DFT results

[r2SCAN ΔSCF on r2SCAN+rVV10 geometries] In₂O₃(111) (bixbyite, clean surface), Cl atom (in Cl3Si; bonded to Si; Cl-Si 2.01 Å; one of 2 alike) of reacted SiCl4 (split into Cl3Si (on O) and Cl (on In)), adsorbed at a surface density of 0.56 × 10¹⁴ per cm² (remark: its lab check passed, but had no case like this; other products may be lower): Cl 2p3/2 BE (vs. E_vac of the adsorbate-free surface, one-point calibration to experiment) = 205.71 eV
[RPBE ΔSCF on r2SCAN+rVV10 geometries] bare Al(111) surface, Cl atom (bonded to Al of the surface) of the adsorbed product of the step BCl3 → BCl2* + Cl*, adsorbed at a surface density of 0.91 × 10¹⁴ per cm² (remark: its lab check passed, but had no case like this; the product may have lower forms): BE(Cl 2p3/2) relative to the Fermi edge with single-line experimental calibration = 198.10 eV
[r2SCAN ΔSCF on HSE06 geometries] Al₂O₃ on GaAs(001) with As termination, added Cl atom (bonded to 1 Al at 2.32 Å; 0.2 Å into the GaAs from the interface) at an As dangling bond (backed by two Ga) with added Cl (charge 0; 0.5 Å into the GaAs from the interface) in a stack (remark: atoms' shifts narrowly missed their lab check; one small model of the interface; the passivant doesn't stay bonded at the defect; the defect has rebonded away from its first site): chlorine 2p3/2 core-electron binding energy (ref. GaAs VBM, single-line experimental calibration) = 198.08 eV
[HSE06 ΔSCF on r2SCAN+rVV10 geometries] hydroxylated hexagonal La₂O₃(0001) (10.0 OH/nm²), Cl atom (in Cl3Si; bonded to Si; one of 3 alike) of reacted SiCl4 (split into Cl3Si (on O) and Cl (on La)), adsorbed at a surface density of 0.83 × 10¹⁴ per cm² (remark: its lab check passed, but had no case like this; one of several forms of this termination; the surface is metastable, as it has a lower form; other products may be lower; a little less sure, as it converged slowly): Cl 2p3/2 BE (vs. E_vac of the adsorbate-free surface, one-point calibration to experiment) = 203.79 eV